Computed values

r²SCAN run on lanthanum tantalate in I4_1/a finished: D_calc = 7.51 g/cm3, E_hull (compound itself excluded from the hull) = 13 meV per atom, cohesive energy (E_coh) = 7.38 eV per atom
r²SCAN run on AlV in Cmmm, non-spin-polarized finished: D_calc = 4.61 g/cm3, cohesive energy (E_coh) = 4.41 eV per atom, DOS(EF) = 0.53 per eV per atom
r2SCAN+U run on F6MnNaTl2 in I4/mmm finished: D_calc = 6.59 g/cm3, E_hull (compound itself excluded from the hull) = -33 meV per atom
r²SCAN run on AsKMn2S in I4mm finished: D_calc = 3.71 g/cm3, cohesive energy (E_coh) = 3.56 eV per atom
r²SCAN run on O6Po2Tl in Immm finished: D_calc = 10.10 g/cm3, E_hull (compound itself excluded from the hull) = 159 meV per atom, cohesive energy (E_coh) = 3.39 eV per atom, DOS(EF) = 0.55 per eV per atom
r²SCAN run on AgCsF6K in Cm finished: D_calc = 4.17 g/cm3, E_hull (compound itself excluded from the hull) = 18 meV per atom, cohesive energy (E_coh) = 3.08 eV per atom
r²SCAN run on EuCu2Sb2 in P4/nmm finished: D_calc = 7.95 g/cm3, E_hull (compound itself excluded from the hull) = 18 meV per atom, cohesive energy (E_coh) = 3.53 eV per atom, DOS(EF) = 0.42 per eV per atom
PBE run on BaCu2S4Ti in Ama2 finished: D_calc = 4.06 g/cm3, E_hull (compound itself excluded from the hull) = -31 meV per atom, cohesive energy (E_coh) = 4.50 eV per atom
r²SCAN run on hexagonal barium titanate finished: D_calc = 5.86 g/cm3, E_hull (compound itself excluded from the hull) = 8 meV per atom, cohesive energy (E_coh) = 6.45 eV per atom; vs observed: density = 5.806 g/cm³ (hexagonal)
PBE run on tetragonal Ruddlesden-Popper Sr3Hf2O7 in I4/mmm, no spin finished: D_calc = 6.73 g/cm3, cohesive energy (E_coh) = 6.50 eV per atom
r2SCAN+rVV10 run on AgBrHgS in Pmma finished: D_calc = 6.70 g/cm3, cohesive energy (E_coh) = 2.47 eV per atom; vs observed: AgBrHgS (orthorhombic): density = 6.59 g/cm³ (X-ray density)
r2SCAN+U run on BaFeO4 in Pnma finished: D_calc = 4.69 g/cm3, E_hull (compound itself excluded from the hull) = 121 meV per atom
r2SCAN+rVV10 run on F3Li3O3W in C2/m finished: D_calc = 5.37 g/cm3, E_hull (compound itself excluded from the hull) = 51 meV per atom, cohesive energy (E_coh) = 5.25 eV per atom
r²SCAN run on Fe2IrMnO8 in Imm2 finished: D_calc = 6.80 g/cm3, E_hull (compound itself excluded from the hull) = 20 meV per atom, cohesive energy (E_coh) = 4.96 eV per atom, DOS(EF) = 0.25 per eV per atom
r²SCAN run on Mg2Pt in I4/mcm finished: D_calc = 7.21 g/cm3, cohesive energy (E_coh) = 3.77 eV per atom, DOS(EF) = 0.234 per eV per atom
r²SCAN run on CaFe4P12 in Im-3 finished: D_calc = 4.48 g/cm3, E_hull (compound itself excluded from the hull) = 30 meV per atom, cohesive energy (E_coh) = 4.08 eV per atom, DOS(EF) = 0.43 per eV per atom
r²SCAN run on thallium(III) fluoride in Pnma finished: D_calc = 8.66 g/cm3, E_hull (compound itself excluded from the hull) = -223 meV per atom, cohesive energy (E_coh) = 3.19 eV per atom; vs observed: density = 8.65 g/cm³ (orthorhombic)
r²SCAN run on GdGe2Pt in Immm finished: D_calc = 10.57 g/cm3, cohesive energy (E_coh) = 5.29 eV per atom, DOS(EF) = 0.27 per eV per atom
r²SCAN run on Cd3MnSe4 in I-42m finished: D_calc = 5.27 g/cm3, E_hull (compound itself excluded from the hull) = 6 meV per atom, cohesive energy (E_coh) = 2.87 eV per atom
r2SCAN+U run on CsCo2O4 in I4/mmm finished: D_calc = 4.69 g/cm3, DOS(EF) = 0.537 per eV per atom
PBE run on Co6CuFe4Zr in P4/mmm finished: D_calc = 8.29 g/cm3, E_hull (compound itself excluded from the hull) = 46 meV per atom, cohesive energy (E_coh) = 5.04 eV per atom, DOS(EF) = 0.36 per eV per atom
r2SCAN+D4 run on BCl6NS2 in Cm finished: D_calc = 2.07 g/cm3, E_hull (compound itself excluded from the hull) = 89 meV per atom
PBE run on PrW2B6 in Immm finished: D_calc = 9.84 g/cm3, DOS(EF) = 0.26 per eV per atom
r²SCAN run on LaGaAl3 in I4mm finished: D_calc = 4.65 g/cm3, E_hull (compound itself excluded from the hull) = -1 meV per atom, cohesive energy (E_coh) = 3.98 eV per atom, DOS(EF) = 0.49 per eV per atom
r²SCAN run on Mn2Ni4P6Sr3 in I4/mmm finished: D_calc = 4.95 g/cm3, E_hull (compound itself excluded from the hull) = -1 meV per atom, cohesive energy (E_coh) = 4.29 eV per atom, DOS(EF) = 0.41 per eV per atom
r²SCAN run on BaSiZn in P6_3/mmc finished: D_calc = 4.75 g/cm3, cohesive energy (E_coh) = 3.19 eV per atom, DOS(EF) = 0.22 per eV per atom
r²SCAN run on EuIr2La3Si6 in P6/mmm finished: D_calc = 7.20 g/cm3, E_hull (compound itself excluded from the hull) = 1 meV per atom, cohesive energy (E_coh) = 5.63 eV per atom, DOS(EF) = 0.38 per eV per atom
r2SCAN+U run on AsCoO4 in Cmmm finished: D_calc = 6.16 g/cm3
vdW-DF-cx run on As2SSn in Pmn2_1 finished: D_calc = 5.49 g/cm3, DOS(EF) = 0.01 per eV per atom
r²SCAN run on BeNU2 in Cmcm finished: D_calc = 12.73 g/cm3, E_hull (compound itself excluded from the hull) = 291 meV per atom, cohesive energy (E_coh) = 5.38 eV per atom, DOS(EF) = 0.94 per eV per atom
r²SCAN run on RbLiMgO2 in C2/m finished: D_calc = 3.56 g/cm3, E_hull (compound itself excluded from the hull) = 3 meV per atom, cohesive energy (E_coh) = 4.04 eV per atom
r²SCAN run on CoKMn2O6 in P6_3/mcm finished: D_calc = 3.80 g/cm3, E_hull (compound itself excluded from the hull) = -62 meV per atom, cohesive energy (E_coh) = 4.84 eV per atom